DFT results

Formula	Symmetry	Method	Remark	Result	measured
Ag1 Ba2 Bi4 Li3	P-4m2	r2SCAN+rVV10	-	shear modulus 19 GPa; Young's modulus 48 GPa	-
Rh2 S3 Sn3	R-3	perturbation theory (r2SCAN)	-	electronic permittivity, as AMSET was given it 14.5	-
bismuth(III) sulfide	Pnma	DD-RSH-CAM with spin-orbit coupling	-	theoretical excess of the least direct gap over the band gap by DD-RSH-CAM 0.04 eV	-
α-mercuric sulfide	-	r2SCAN+rVV10	-	density-of-states mass of the electrons 0.59 mₑ; density-of-states mass of the holes 4.50 mₑ; electrons' least distance to the next band, among the states near their edge 1.88 eV; electron mass in the lightest direction 0.36 mₑ; electron mass in the heaviest direction 0.70 mₑ; distance from the electrons' edge to the other spin's 0.00 eV	HgS (β, F-43m): electron mass 0.028 m_e
Co2 Fe7 Lu3(0001) surface	R-3m	DFT-r2SCAN	-	surface energy 2.0 J/m²	-
Co6 Fe5 Si1	Immm	DFT-r2SCAN	-	formation energy -0.3 eV per atom	-
wurtzite-derived Mg2PN3	-	DFT-r2SCAN	-	bulk modulus 162 GPa	-
YBi12O20	I23	DFT-r2SCAN	-	density 9.09 g/cm³; energy above competing phases 60 meV/atom; cohesive energy 4.09 eV/atom; states at Fermi level 0.37 per eV per atom	-
Co1 F6 Li1 Ni1	P42nm	r2SCAN+U	-	largest longitudinal piezoelectric strain coefficient 0.8 pC/N; largest longitudinal piezoelectric stress coefficient 0.14 C/m²; largest transverse coefficient e31,f of a clamped film 0.03 C/m²; hydrostatic piezoelectric coefficient 0.9 pC/N; least principal strain coefficient in a field along the polar axis 0.0 pC/N; largest piezoelectric shear coefficient 0.6 pC/N	-
Ag2 Cd1 S3 Se1 Sn1	Cm	HSE06+D3	-	theoretical band gap 1.2 eV	-
Mg1 O8 Ti4	F-43m	DFT-r2SCAN	-	mean absorption of a small sphere in water from 700 to 1350 nm 19.4 μm² per μm³; mean absorption of a small sphere in water from 400 to 700 nm 1.1 μm² per μm³	-
O6 Sn1 Zr2	P-31m	DFT-r2SCAN	-	volume 12 Å³ per atom	-
CuNiV4O12	P-1	HSE06, on the structure from r2SCAN+U, of the electrons alone, at long wavelengths	-	refractive index 2.240; birefringence 0.198	-
Ni3(AsO4)2	Cmce	DFT-HSE06	-	highest vibration at Γ, without the longitudinal shift, in HSE06 876 cm⁻¹; strength of the strongest infrared line in HSE06 1200 km/mol per formula unit; strength per volume of all the infrared lines in HSE06 53.76 km/mol per Å³; share of the strongest infrared line in the strength of all, in HSE06 16 %	-
alpha-PbO2-type germania	-	r2SCAN+rVV10	-	formation energy -1.9 eV per atom	GeO2 (hexagonal, P3121): formation enthalpy -1.904 eV/atom (298 K)
GST124	R3m	r2SCAN+rVV10	without spin-orbit coupling	theoretical band gap 0.2 eV	-